Simulation summary

AgBi2S3Cl [No. 11] / r²SCAN / conduction-band effective mass 0.34 m0
sainfeldite (Ca5(HAsO4)2(AsO4)2·4H2O) / r²SCAN / conduction-band effective mass 0.52 m0
TlInCl4 [I41/amd] / r2SCAN+rVV10 / conduction-band effective mass 0.94 m0
AlAsO4 [I41md] / r²SCAN / conduction-band effective mass 0.35 m0
K2CrHf2S6 [No. 12] / r²SCAN / conduction-band effective mass 2.00 m0
Cs3Ac3PuO8 [No. 166] / r²SCAN / conduction-band effective mass 36.00 m0
RaFeRuO6 [No. 149] / r2SCAN+U / conduction-band effective mass 4.70 m0
RbPuWO6 [No. 74] / r²SCAN / conduction-band effective mass 14.00 m0
C12H14CdN4O7S [No. 9] / r2SCAN+rVV10 / conduction-band effective mass 16.00 m0
CsCl-type barium monotelluride / r2SCAN+rVV10 / conduction-band effective mass 0.35 m0
NiTe2O5 [No. 62] / r2SCAN+U / conduction-band effective mass 1.80 m0
RbCu2ZrCl8 [P-1] / r2SCAN+rVV10 / conduction-band effective mass 14.00 m0
Ge3TeSe2 [No. 11] / r2SCAN+rVV10 / conduction-band effective mass 0.24 m0
MnSnF4 [No. 15] / r2SCAN+U / conduction-band effective mass 0.53 m0
Sr2SnO2S2 [No. 12] / r²SCAN / conduction-band effective mass 0.72 m0
CsYSe4 [No. 125] / r2SCAN+rVV10 / conduction-band effective mass 0.51 m0
lanthanum(III) fluoride [No. 62] / r²SCAN / conduction-band effective mass 46.00 m0
Rb2AgSrCl5 [No. 36] / r2SCAN+rVV10 / conduction-band effective mass 0.47 m0
Sr7H12Br2 [No. 174] / r²SCAN / conduction-band effective mass 3.10 m0
Sr2Ag2US6 [No. 12] / r2SCAN+rVV10 / conduction-band effective mass 41.00 m0
ordered K1.5Na0.5AgP [No. 6] / r2SCAN+rVV10 / conduction-band effective mass 0.35 m0
ordered BPNBr2Cl3 [No. 64] / r2SCAN+rVV10 / conduction-band effective mass 4.90 m0
BaSrTcO4 [No. 107] / r²SCAN / conduction-band effective mass 1.40 m0
Bi2SeCl2 [No. 12] / r2SCAN+rVV10 / conduction-band effective mass 0.50 m0